First-principles data

- low-density amorphous InGaZnO4 (5.53 g/cm³), O atom (bonded to 2 In and 2 Zn; 3.85 Å from the defect) at an O vacancy (charge 0; the missing O was bonded to 3 In and 1 Ga; nearest metals In at 2.2 Å, Ga at 2.2 Å, In at 2.4 Å, In at 2.8 Å and In at 3.0 Å): r2SCAN (remark: not checked against measurements; a learned potential made the glass; with the core hole its sign may differ) initial-state ΔBE(O 1s) vs. the O mean in the defect-free film -0.14 eV, defect-induced initial-state shift in the O 1s binding energy of the same atom 0.33 eV